Crystal  Space group  Functional  Formation energy per atom [eV/atom]
CdIn4Sb4S  #160  r2SCAN  -0.32